DFT results

At the DD-PBE0 on HSE06 geometries level, a carbon antisite on the silicon site complexed with the carbon self-interstitial (C_Si–C_i) in 4H-SiC (space group P63mc, No. 186) (4H polytype, charge -1, spin 1/2, on the quasi-cubic site of Si, about Cs symmetry, nucleus: Si with 4 C at 1.88 Å, 2.72 Å from the atom with the most spin, mean of 2 alike) (remark: the isotropic part lacks core polarization) shows an isotropic part of the ²⁹Si hyperfine tensor of -63.7 MHz and an anisotropic part b of the silicon-29 hyperfine interaction (where A∥ = a + 2b) of -3.55 MHz.